We ran r2SCAN+rVV10 on the reaction Si2H6 → SiH2(SiH3)* + H* on bare (100)-oriented Ge surface reconstructed into a p(2×2) pattern of tilted dimers (slab cell with a surface area of 1.28 nm²) and found that its Si-Ge distance at the transition state (a bond that the reaction forms) is 2.73 Å, its H-Ge distance at the transition state (a bond that the reaction forms) is 1.81 Å, its Si-H distance at the transition state (a bond that the reaction breaks) is 1.75 Å, its lower bound on the transition state's imaginary frequency is 222 cm-1 and its zero-point correction to the transition-state energy (relative to the separated reactants) is -0.06 eV.